Calculated properties

| compound | case | functional | electron affinity (EA) [eV] |
|---|---|---|---|
| BiAsS3 | sheet, on the lattice of BiSbS3 | PBEsol | 5.26 |